PET-MAD-S 1.6 (machine-learned potential) run on La2Pd3PtGa3Al3 (space group P3m1) finished: V/N = 18 Å³ per atom